Computed values

At the PET-OMat-S (machine-learned potential) level, a neutral copper vacancy defect (VCu) (site 1 of 2) in SrCu$_3$O$_4$ (space group P4/mmm) (pure-element reservoirs, 32-atom supercell) shows an E$_{form}$ of 1.46 eV. According to r2SCAN+SOC, a neutral iridium vacancy defect (VIr) in IrAlO$_4$ (space group I4$_1$md) (pure-element reservoirs, 48-atom supercell) (remark: doubtful: it includes the strain energy of another functional's geometry) has an E$_{form}$ of 8.75 eV. According to MS-PBEl, a neutral lanthanum-on-tellurium antisite defect (LaTe) (next to 4 Ca and 2 La) in CaLa$_4$Te$_5$ (space group I4/mmm) (pure-element reservoirs, 50-atom supercell) (remark: doubtful: it includes the strain energy of another functional's geometry) has an E$_{form}$ of 6.04 eV. According to DFT (PBEsol), a neutral gold-on-potassium antisite defect (AuK) in RbKAuP (space group Ama2) (pure-element reservoirs, 32-atom supercell) has an E$_{form}$ of 0.70 eV.